Calculated properties

With r2SCAN+SOC, we obtain for holes in Al1 Ga1 O3 [Pna2₁] (remark: The holes are so heavy that they may hop rather than move in bands, which the calculation assumes) a thermoelectric power (TEP) at 300 K with doping of 1e+18 per cubic centimetre of 790 uV/K, a thermoelectric power (TEP) at 300 K with doping of 1e+19 per cubic centimetre of 592 uV/K, a thermoelectric power (TEP) at 300 K with doping of 1e+20 per cubic centimetre of 393 uV/K and a thermoelectric power (TEP) at 300 K with doping of 1e+21 per cubic centimetre of 192 uV/K. With HSE06+SOC, we obtain for electrons in Ga3AlO6 [R-3] a thermoelectric power (TEP) at 300 K with doping of 1e+18 per cubic centimetre of -338 uV/K, a thermoelectric power (TEP) at 300 K with doping of 1e+19 per cubic centimetre of -156 uV/K and a thermoelectric power (TEP) at 300 K with doping of 1e+20 per cubic centimetre of -43 uV/K. With r2SCAN+SOC, we obtain for holes in SrSnGeO5 [C2/c] a thermoelectric power (TEP) at 300 K with doping of 1e+18 per cubic centimetre of 727 uV/K, a thermoelectric power (TEP) at 300 K with doping of 1e+19 per cubic centimetre of 528 uV/K, a thermoelectric power (TEP) at 300 K with doping of 1e+20 per cubic centimetre of 330 uV/K and a thermoelectric power (TEP) at 300 K with doping of 1e+21 per cubic centimetre of 134 uV/K. With r2SCAN+SOC, we obtain for holes in O6 Te1 Ti1 Zn1 [P3̄1c] (remark: The holes are so heavy that they may hop rather than move in bands, which the calculation assumes) a thermoelectric power (TEP) at 300 K with doping of 1e+18 per cubic centimetre of 822 uV/K, a thermoelectric power (TEP) at 300 K with doping of 1e+19 per cubic centimetre of 623 uV/K, a thermoelectric power (TEP) at 300 K with doping of 1e+20 per cubic centimetre of 425 uV/K and a thermoelectric power (TEP) at 300 K with doping of 1e+21 per cubic centimetre of 224 uV/K. With HSE06+SOC, we obtain for electrons in Li5TaO5 [C2/m] a thermoelectric power (TEP) at 300 K with doping of 1e+18 per cubic centimetre of -648 uV/K, a thermoelectric power (TEP) at 300 K with doping of 1e+19 per cubic centimetre of -450 uV/K, a thermoelectric power (TEP) at 300 K with doping of 1e+20 per cubic centimetre of -257 uV/K and a thermoelectric power (TEP) at 300 K with doping of 1e+21 per cubic centimetre of -82 uV/K. With HSE06+SOC, we obtain for holes in BPSe4 [I-4] a thermoelectric power (TEP) at 300 K with doping of 1e+18 per cubic centimetre of 405 uV/K, a thermoelectric power (TEP) at 300 K with doping of 1e+19 per cubic centimetre of 214 uV/K, a thermoelectric power (TEP) at 300 K with doping of 1e+20 per cubic centimetre of 73 uV/K and a thermoelectric power (TEP) at 300 K with doping of 1e+21 per cubic centimetre of 55 uV/K. Calculations on electrons in Sb₂S₃ (diantimony trisulfide) [P2₁/m] with r2SCAN+SOC (remark: The undoped crystal's own electrons and holes change the coefficient by 10 μV/K or more up to 10¹⁸ per cm³ at 900 K, and the second set's often at heavier doping and lower temperature too. Those values hang on the gap, and on giving electrons and holes the same relaxation time. r2SCAN usually makes a gap too narrow. HSE06 gives these bands a gap of 1.41 eV) yield a thermoelectric power (TEP) at 300 K with doping of 1e+18 per cubic centimetre of -495 uV/K, a thermoelectric power (TEP) at 300 K with doping of 1e+19 per cubic centimetre of -301 uV/K, a thermoelectric power (TEP) at 300 K with doping of 1e+20 per cubic centimetre of -132 uV/K and a thermoelectric power (TEP) at 300 K with doping of 1e+21 per cubic centimetre of -40 uV/K. With r2SCAN+SOC, we obtain for electrons in Co2 Sb2 Sc1 Ta1 [Pmn2₁] (remark: The undoped crystal's own electrons and holes change the coefficient by 10 μV/K or more up to 10¹⁹ per cm³ at 900 K, and the second set's often at heavier doping and lower temperature too. Those values hang on the gap, and on giving electrons and holes the same relaxation time. HSE06 gives these bands a gap of 1.21 eV) a thermoelectric power (TEP) at 300 K with doping of 1e+18 per cubic centimetre of -628 uV/K, a thermoelectric power (TEP) at 300 K with doping of 1e+19 per cubic centimetre of -431 uV/K, a thermoelectric power (TEP) at 300 K with doping of 1e+20 per cubic centimetre of -247 uV/K and a thermoelectric power (TEP) at 300 K with doping of 1e+21 per cubic centimetre of -98 uV/K.